First-principles data

compound, functional, spin moment of Pd [μB]
face-centered cubic Pd, optB88-vdW, 0.19